Simulation summary

V5Rh6Ni [Immm] (-3% uniaxial strain along [100], other dimensions held) was studied in r2SCAN, where its avg. NN distance r_NN equals 2.557 angstrom, its distance from nickel to the closest atom in its first coordination shell equals 2.549 angstrom and its longest Ni–neighbour distance in the first coordination sphere equals 2.688 angstrom.
Within r2SCAN, Ru2PtCu4Al3 [P3m1] (on the lattice of Co2PtCu4Al3) is found to have an avg. NN distance r_NN of 2.416 angstrom and a d_avg (Ru site to first-shell neighbours) of 2.659 angstrom.
MgCoSn intermetallic [P4/nmm] (on the lattice of MgCoGe) was studied in PBEsol, where its avg. NN distance r_NN equals 2.532 angstrom and its mean distance between the tin site and the 4 closest atoms equals 2.490 angstrom.
C₄H₆N₂Se₃ [P2₁/c] (on the lattice of C4H6N2S3) was studied in HSE06+D3, where its avg. NN distance r_NN equals 1.299 angstrom and its d_avg (Se site to first-shell neighbours) equals 1.871 angstrom.
Sr9Te2SeC9 [P-62m] (on the lattice of Ca9Te2SeC9) was studied in r2SCAN, where its avg. NN distance r_NN equals 2.142 angstrom and its d_avg (Sr site to first-shell neighbours) equals 2.835 angstrom.
Pd₂AuAgSn₄ intermetallic [P3̄m1] (on the lattice of Pd2AuCuSn4) was studied in r2SCAN, where its avg. NN distance r_NN equals 2.713 angstrom and its mean distance between the silver site and the 8 closest atoms equals 2.791 angstrom.
Within r2SCAN+D3(BJ), C₈H₈OS₂ [P1̄] (+1.5% biaxial strain in the (001) plane, other dimensions held) is found to have an avg. NN distance r_NN of 1.213 angstrom, a distance from carbon to the closest atom in its first coordination shell of 1.088 angstrom and a longest C–neighbour distance in the first coordination sphere of 1.504 angstrom.
Within PBEsol, Mn₃Sn intermetallic [P6₃/mmc] (+3.6% shear strain between [0001] and [1-100]) is found to have an avg. NN distance r_NN of 2.486 angstrom, a distance from manganese to the closest atom in its first coordination shell of 2.421 angstrom and a longest Mn–neighbour distance in the first coordination sphere of 2.946 angstrom.
ZrTaNb₆ intermetallic [Amm2] (+2.4% shear strain between [001] and [010]) was studied in r2SCAN, where its avg. NN distance r_NN equals 2.832 angstrom, its distance from niobium to the closest atom in its first coordination shell equals 2.803 angstrom and its longest Nb–neighbour distance in the first coordination sphere equals 3.573 angstrom.
Zr2FeAl3 [R-3m] (spins tetrahedral) was studied in PBEsol, where its avg. NN distance r_NN equals 2.701 angstrom.
Within r2SCAN, alpha-Sr2VO4 [I4/mmm] (-1.5% biaxial strain in the (100) plane, other dimensions held) is found to have an avg. NN distance r_NN of 2.072 angstrom, a distance from strontium to the closest atom in its first coordination shell of 2.442 angstrom and a longest Sr–neighbour distance in the first coordination sphere of 2.670 angstrom.
VAu₂ intermetallic [Cmcm] (-4.5% uniaxial strain along [100], other dimensions held) was studied in PBEsol, where its avg. NN distance r_NN equals 2.664 angstrom, its distance from gold to the closest atom in its first coordination shell equals 2.648 angstrom and its longest Au–neighbour distance in the first coordination sphere equals 2.782 angstrom.
Within r2SCAN, Nb₃CrC₂N₂ [P3m1] (on the lattice of Nb3MoC2N2) is found to have an avg. NN distance r_NN of 2.174 angstrom and a mean distance between the chromium site and the 6 closest atoms of 2.136 angstrom.
PtAu4Cu3 [Pmmm] (on the lattice of NiAu4Cu3) was studied in r2SCAN, where its avg. NN distance r_NN equals 2.641 angstrom and its mean distance between the platinum site and the 12 closest atoms equals 2.763 angstrom.
Within r2SCAN, TiTaCo intermetallic [Fmmm] (+4.5% biaxial strain in the (010) plane, other dimensions held) is found to have an avg. NN distance r_NN of 2.613 angstrom, a distance from cobalt to the closest atom in its first coordination shell of 2.586 angstrom and a longest Co–neighbour distance in the first coordination sphere of 2.668 angstrom.
Within r2SCAN, CrPt₇ intermetallic [I4/mmm] (+3% uniaxial strain along [001], other dimensions held) is found to have an avg. NN distance r_NN of 2.771 angstrom, a distance from chromium to the closest atom in its first coordination shell of 2.771 angstrom and a longest Cr–neighbour distance in the first coordination sphere of 2.771 angstrom.
Within PBEsol, the gold cadmium aluminum telluride AuCd₂AlTe₄ [I4̄2m] (on the lattice of AgCd2AlTe4) is found to have an avg. NN distance r_NN of 2.701 angstrom and a mean distance between the gold site and the 4 closest atoms of 2.735 angstrom.
Ga₆TeSe₂S₃ [P3m1] (+1.5% uniaxial strain along [1-100], other dimensions held) was studied in HSE06+D3, where its avg. NN distance r_NN equals 2.423 angstrom, its distance from tellurium to the closest atom in its first coordination shell equals 2.580 angstrom and its longest Te–neighbour distance in the first coordination sphere equals 2.584 angstrom.
Zr₇C₃N₄ [R3̄m] (-1.5% uniaxial strain along [11-20], other dimensions held) was studied in r2SCAN, where its avg. NN distance r_NN equals 2.282 angstrom, its distance from carbon to the closest atom in its first coordination shell equals 2.274 angstrom and its longest C–neighbour distance in the first coordination sphere equals 2.354 angstrom.
Within r2SCAN, Pb₃ZnSe₂Te₂ [Pmm2] is found to have an avg. NN distance r_NN of 2.780 angstrom, a lattice constant a of 4.370 angstrom, a unit-cell parameter b of 11.99 angstrom, a lattice parameter c of 4.759 angstrom and a mean distance between the lead site and the 4 closest atoms of 3.095 angstrom.
Within HSE06, Sn₄SO₇ [R3] (+4.5% shear strain between [0001] and [1-100]) is found to have an avg. NN distance r_NN of 2.102 angstrom, a distance from sulfur to the closest atom in its first coordination shell of 2.380 angstrom and a longest S–neighbour distance in the first coordination sphere of 2.385 angstrom.
Within HSE06, Rb₂GeClBr₅ [I4mm] (on the lattice of Cs2GeClBr5) is found to have an avg. NN distance r_NN of 2.752 angstrom and a mean distance between the rubidium site and the 12 closest atoms of 3.871 angstrom.
Within r2SCAN, the barium chromium oxide BaCr₃O₄ [Cmmm] (on the lattice of BaMn3O4) is found to have an avg. NN distance r_NN of 2.085 angstrom and a mean distance between the chromium site and the 4 closest atoms of 1.988 angstrom.
V₂OH₂F₂ [C2/c] (+1.2% shear strain between [010] and [001]) was studied in HSE06, where its avg. NN distance r_NN equals 1.847 angstrom, its distance from oxygen to the closest atom in its first coordination shell equals 1.757 angstrom and its longest O–neighbour distance in the first coordination sphere equals 1.758 angstrom.